- K3B12H12I [R-3m, #166]: r²SCAN distance to the next valence band 0.00 eV
- CaPd2F6 (calcium palladium fluoride) [C2/c, #15]: r²SCAN distance to the next valence band 0.26 eV
- C16H12N4O22Rb2U [P-1, #2]: r²SCAN+U distance to the next valence band 0.02 eV
- Rb4Ca3F10 [I4/mmm]: r²SCAN distance to the next valence band 0.00 eV
- LuCsGeS3 [P21/m, #11]: r²SCAN+rVV10 distance to the next valence band 0.75 eV
- SrV2O6 (strontium vanadium oxide) [Pnma, #62]: r²SCAN distance to the next valence band 0.00 eV
- Rb4Cu2BiAs (rubidium copper bismuth arsenide) [Amm2, #38]: r²SCAN+rVV10 distance to the next valence band 0.15 eV
- BaGaAs (barium gallium arsenide) [P3m1, #156]: r²SCAN+rVV10 distance to the next valence band 1.56 eV
- cubic vacancy-ordered double perovskite SnRb2I6: r²SCAN+rVV10 distance to the next valence band 0.00 eV
- C16H12N8PdPtS4 [C2/m, #12]: r²SCAN+rVV10 distance to the next valence band 0.42 eV
- Ho4BaSi5O17 [P21/m, #11]: r²SCAN distance to the next valence band 0.00 eV
- LiTlS (lithium thallium sulfide) [P4/nmm, #129]: r²SCAN+rVV10 distance to the next valence band 0.33 eV
- Nb2Ir2SnGe (niobium iridium tin germanide) [Pm, #6]: r²SCAN distance to the next valence band 0.00 eV
- Pb2Cs3I2Cl5 [I4/mmm, #139]: r²SCAN+rVV10 distance to the next valence band 0.35 eV
- Sr6Sb2O11 [P1, #1]: r²SCAN distance to the next valence band 0.00 eV
- antiperovskite AuK3O: r²SCAN+rVV10 distance to the next valence band 0.00 eV
- CdHCl [P21/c, #14]: r²SCAN distance to the next valence band 0.57 eV
- ErDyO2S [P3m1, #156]: r²SCAN distance to the next valence band 0.00 eV
- Ba3LaV3O12 (barium lanthanum vanadium oxide) [Cm, #8]: r²SCAN distance to the next valence band 0.01 eV
- CaMgCdF6 (calcium magnesium cadmium fluoride) [P42nm, #102]: r²SCAN distance to the next valence band 0.00 eV
- Rb3AgSe2O8 [P-3m1, #164]: r²SCAN distance to the next valence band 0.00 eV
- Ba3B4H12O3 [Cmc21, #36]: r²SCAN distance to the next valence band 0.00 eV
- La2ZnPtO6 (lanthanum zinc platinum oxide) [R-3, #148]: r²SCAN distance to the next valence band 0.30 eV
- Pa2S5 (protactinium sulfide) [C2/c, #15]: r²SCAN distance to the next valence band 0.69 eV